Simulation summary

isolated neutral Rb–Te atom pair, lowest electronic state identified | scalar-relativistic r²SCAN | ε_HOMO(R = 2.2 Å): -3.91 eV | ε_HOMO(R = 2.4 Å): -4.35 eV | ε_HOMO(R = 2.6 Å): -4.13 eV
isolated neutral P–Ar atom pair, lowest electronic state identified | scalar-relativistic r²SCAN | ε_HOMO(R = 0.15 Å): -3.55 eV | ε_HOMO(R = 0.2 Å): -2.53 eV | ε_HOMO(R = 0.25 Å): -2.34 eV | ε_HOMO(R = 0.3 Å): -2.26 eV | ε_HOMO(R = 0.35 Å): -4.50 eV | ε_HOMO(R = 0.4 Å): -7.40 eV
isolated neutral Cl–Sr atom pair, lowest electronic state identified | scalar-relativistic r²SCAN | ε_HOMO(R = 0.5 Å): -4.36 eV | ε_HOMO(R = 0.6 Å): -4.28 eV | ε_HOMO(R = 0.7 Å): -4.96 eV | ε_HOMO(R = 0.8 Å): -3.47 eV | ε_HOMO(R = 0.9 Å): -2.21 eV | ε_HOMO(R = 1 Å): -3.09 eV
isolated neutral Ca–Sr atom pair, lowest electronic state identified | scalar-relativistic r²SCAN | ε_HOMO(R = 2 Å): -2.38 eV | ε_HOMO(R = 2.2 Å): -2.68 eV | ε_HOMO(R = 2.4 Å): -2.77 eV | ε_HOMO(R = 2.6 Å): -2.68 eV | ε_HOMO(R = 2.8 Å): -2.53 eV | ε_HOMO(R = 3 Å): -3.04 eV
isolated neutral Na–Te atom pair, lowest electronic state identified | scalar-relativistic r²SCAN (remark: the basis may hold a barely bound electron too tightly) | ε_HOMO(R = 0.2 Å): -0.98 eV | ε_HOMO(R = 0.4 Å): -0.02 eV
isolated neutral Te–Ba atom pair, lowest electronic state identified | scalar-relativistic r²SCAN | ε_HOMO(R = 2.4 Å): -3.64 eV | ε_HOMO(R = 2.6 Å): -3.88 eV
isolated neutral Mg–Zr atom pair, lowest electronic state identified | scalar-relativistic r²SCAN | ε_HOMO(R = 0.2 Å): -2.96 eV | ε_HOMO(R = 0.25 Å): -3.25 eV | ε_HOMO(R = 0.3 Å): -3.97 eV | ε_HOMO(R = 0.35 Å): -3.60 eV | ε_HOMO(R = 0.4 Å): -3.19 eV | ε_HOMO(R = 0.45 Å): -2.78 eV
isolated neutral Sc–As atom pair, lowest electronic state identified | scalar-relativistic r²SCAN | ε_HOMO(R = 2 Å): -4.35 eV | ε_HOMO(R = 2.2 Å): -4.41 eV
an isolated pair of neutral Sr and Cd atoms, lowest electronic state found | scalar-relativistic r²SCAN | ε_HOMO(R = 0.7 Å): -3.45 eV | ε_HOMO(R = 0.8 Å): -3.58 eV | ε_HOMO(R = 0.9 Å): -3.48 eV | ε_HOMO(R = 1 Å): -3.49 eV | ε_HOMO(R = 1.1 Å): -3.49 eV | ε_HOMO(R = 1.2 Å): -3.44 eV
isolated neutral Cr–Co atom pair, lowest electronic state identified | scalar-relativistic r²SCAN | ε_HOMO(R = 1.8 Å): -3.44 eV | ε_HOMO(R = 2 Å): -3.51 eV
an isolated pair of neutral Fe and Zr atoms, lowest electronic state found | scalar-relativistic r²SCAN | ε_HOMO(R = 0.25 Å): -4.98 eV | ε_HOMO(R = 0.3 Å): -5.55 eV | ε_HOMO(R = 0.35 Å): -5.54 eV | ε_HOMO(R = 0.4 Å): -5.41 eV | ε_HOMO(R = 0.45 Å): -3.65 eV | ε_HOMO(R = 0.5 Å): -3.92 eV
isolated neutral He–Xe atom pair, lowest electronic state identified | scalar-relativistic r²SCAN | ε_HOMO(R = 0.35 Å): -2.26 eV | ε_HOMO(R = 0.4 Å): -2.11 eV | ε_HOMO(R = 0.45 Å): -2.21 eV | ε_HOMO(R = 0.5 Å): -2.19 eV | ε_HOMO(R = 0.6 Å): -2.86 eV | ε_HOMO(R = 0.7 Å): -3.30 eV
isolated neutral H–Ni atom pair, lowest electronic state identified | scalar-relativistic r²SCAN | ε_HOMO(R = 0.25 Å): -5.64 eV | ε_HOMO(R = 0.3 Å): -5.68 eV | ε_HOMO(R = 0.35 Å): -5.74 eV | ε_HOMO(R = 0.4 Å): -5.79 eV | ε_HOMO(R = 0.45 Å): -5.84 eV | ε_HOMO(R = 0.5 Å): -5.87 eV
isolated neutral O–K atom pair, lowest electronic state identified | scalar-relativistic r²SCAN | ε_HOMO(R = 1.4 Å): -3.70 eV | ε_HOMO(R = 1.5 Å): -4.44 eV | ε_HOMO(R = 1.6 Å): -5.12 eV | ε_HOMO(R = 1.8 Å): -4.60 eV
isolated neutral Rb–Xe atom pair, lowest electronic state identified | scalar-relativistic r²SCAN | ε_HOMO(R = 0.7 Å): -3.16 eV | ε_HOMO(R = 0.8 Å): -2.76 eV | ε_HOMO(R = 0.9 Å): -2.48 eV | ε_HOMO(R = 1 Å): -2.19 eV | ε_HOMO(R = 1.1 Å): -2.86 eV | ε_HOMO(R = 1.2 Å): -3.03 eV
isolated neutral Zr–Tc atom pair, lowest electronic state identified | scalar-relativistic r²SCAN | ε_HOMO(R = 0.7 Å): -2.19 eV | ε_HOMO(R = 0.8 Å): -2.47 eV | ε_HOMO(R = 0.9 Å): -2.75 eV | ε_HOMO(R = 1 Å): -2.81 eV | ε_HOMO(R = 1.1 Å): -2.81 eV | ε_HOMO(R = 1.2 Å): -2.83 eV
isolated neutral Na–In atom pair, lowest electronic state identified | scalar-relativistic r²SCAN | ε_HOMO(R = 1.8 Å): -3.32 eV | ε_HOMO(R = 2 Å): -3.50 eV | ε_HOMO(R = 2.2 Å): -3.29 eV | ε_HOMO(R = 2.4 Å): -3.11 eV | ε_HOMO(R = 2.6 Å): -2.97 eV
isolated neutral Zn–Pd atom pair, lowest electronic state identified | scalar-relativistic r²SCAN | ε_HOMO(R = 0.7 Å): -4.97 eV | ε_HOMO(R = 0.8 Å): -4.93 eV | ε_HOMO(R = 0.9 Å): -4.73 eV | ε_HOMO(R = 1 Å): -4.55 eV | ε_HOMO(R = 1.1 Å): -4.35 eV | ε_HOMO(R = 1.2 Å): -4.03 eV
isolated neutral As–Au atom pair, lowest electronic state identified | scalar-relativistic r²SCAN | ε_HOMO(R = 0.35 Å): -3.49 eV | ε_HOMO(R = 0.4 Å): -4.93 eV | ε_HOMO(R = 0.45 Å): -5.62 eV | ε_HOMO(R = 0.5 Å): -5.48 eV | ε_HOMO(R = 0.6 Å): -5.49 eV | ε_HOMO(R = 0.7 Å): -5.75 eV
isolated neutral Mg–Xe atom pair, lowest electronic state identified | scalar-relativistic r²SCAN | ε_HOMO(R = 1.1 Å): -3.01 eV | ε_HOMO(R = 1.2 Å): -3.08 eV | ε_HOMO(R = 1.3 Å): -3.17 eV | ε_HOMO(R = 1.4 Å): -3.24 eV | ε_HOMO(R = 1.5 Å): -3.29 eV | ε_HOMO(R = 1.6 Å): -3.31 eV
isolated neutral H–Te atom pair, lowest electronic state identified | scalar-relativistic r²SCAN | ε_HOMO(R = 0.6 Å): -6.40 eV | ε_HOMO(R = 0.7 Å): -6.20 eV | ε_HOMO(R = 0.8 Å): -6.03 eV | ε_HOMO(R = 0.9 Å): -5.90 eV | ε_HOMO(R = 1 Å): -5.81 eV | ε_HOMO(R = 1.1 Å): -5.75 eV
isolated neutral Ne–K atom pair, lowest electronic state identified | scalar-relativistic r²SCAN | ε_HOMO(R = 0.125 Å): -3.92 eV | ε_HOMO(R = 0.15 Å): -4.20 eV | ε_HOMO(R = 0.2 Å): -4.51 eV | ε_HOMO(R = 0.25 Å): -4.55 eV | ε_HOMO(R = 0.3 Å): -4.68 eV | ε_HOMO(R = 0.35 Å): -3.31 eV
an isolated pair of neutral Ga and Au atoms, lowest electronic state found | scalar-relativistic r²SCAN | ε_HOMO(R = 0.8 Å): -5.04 eV | ε_HOMO(R = 0.9 Å): -5.32 eV | ε_HOMO(R = 1 Å): -5.14 eV | ε_HOMO(R = 1.1 Å): -4.38 eV | ε_HOMO(R = 1.2 Å): -4.05 eV | ε_HOMO(R = 1.3 Å): -4.38 eV
isolated neutral Te–Ta atom pair, lowest electronic state identified | scalar-relativistic r²SCAN | ε_HOMO(R = 1.5 Å): -4.44 eV | ε_HOMO(R = 1.6 Å): -4.43 eV | ε_HOMO(R = 1.8 Å): -4.13 eV | ε_HOMO(R = 2 Å): -4.16 eV | ε_HOMO(R = 2.2 Å): -4.36 eV
isolated neutral Ni–Kr atom pair, lowest electronic state identified | scalar-relativistic r²SCAN | ε_HOMO(R = 0.25 Å): -2.86 eV | ε_HOMO(R = 0.3 Å): -2.16 eV | ε_HOMO(R = 0.35 Å): -5.12 eV | ε_HOMO(R = 0.4 Å): -4.24 eV | ε_HOMO(R = 0.45 Å): -3.87 eV | ε_HOMO(R = 0.5 Å): -2.97 eV
isolated neutral F–Sn atom pair, lowest electronic state identified | scalar-relativistic r²SCAN | ε_HOMO(R = 0.5 Å): -4.44 eV | ε_HOMO(R = 0.6 Å): -2.94 eV | ε_HOMO(R = 0.7 Å): -3.35 eV | ε_HOMO(R = 0.8 Å): -3.40 eV | ε_HOMO(R = 0.9 Å): -3.51 eV | ε_HOMO(R = 1 Å): -3.98 eV
an isolated pair of neutral V and Ba atoms, lowest electronic state found | scalar-relativistic r²SCAN | ε_HOMO(R = 0.3 Å): -4.44 eV | ε_HOMO(R = 0.35 Å): -5.72 eV | ε_HOMO(R = 0.4 Å): -4.88 eV | ε_HOMO(R = 0.45 Å): -4.32 eV | ε_HOMO(R = 0.5 Å): -4.38 eV | ε_HOMO(R = 0.6 Å): -4.39 eV
an isolated pair of neutral Na and Pd atoms, lowest electronic state found | scalar-relativistic r²SCAN | ε_HOMO(R = 0.2 Å): -5.04 eV | ε_HOMO(R = 0.25 Å): -4.92 eV | ε_HOMO(R = 0.3 Å): -4.81 eV | ε_HOMO(R = 0.35 Å): -4.67 eV | ε_HOMO(R = 0.4 Å): -3.79 eV | ε_HOMO(R = 0.45 Å): -4.34 eV
free rhenium atom, lowest-energy spin-unrestricted solution found | scalar-relativistic r²SCAN | highest occupied orbital energy: -4.91 eV
an isolated pair of neutral Se and Rb atoms, lowest electronic state found | scalar-relativistic r²SCAN | ε_HOMO(R = 1.3 Å): -2.59 eV | ε_HOMO(R = 1.4 Å): -2.58 eV | ε_HOMO(R = 1.5 Å): -2.59 eV | ε_HOMO(R = 1.6 Å): -2.44 eV | ε_HOMO(R = 1.8 Å): -2.88 eV | ε_HOMO(R = 2 Å): -3.74 eV
isolated neutral Nb–Tc atom pair, lowest electronic state identified | scalar-relativistic r²SCAN | ε_HOMO(R = 0.7 Å): -2.69 eV | ε_HOMO(R = 0.8 Å): -3.26 eV | ε_HOMO(R = 0.9 Å): -3.52 eV | ε_HOMO(R = 1 Å): -3.56 eV | ε_HOMO(R = 1.1 Å): -3.55 eV | ε_HOMO(R = 1.2 Å): -3.58 eV
isolated neutral Se–In atom pair, lowest electronic state identified | scalar-relativistic r²SCAN | ε_HOMO(R = 0.8 Å): -2.19 eV | ε_HOMO(R = 0.9 Å): -2.43 eV | ε_HOMO(R = 1 Å): -2.83 eV | ε_HOMO(R = 1.1 Å): -3.27 eV | ε_HOMO(R = 1.2 Å): -3.68 eV | ε_HOMO(R = 1.3 Å): -4.07 eV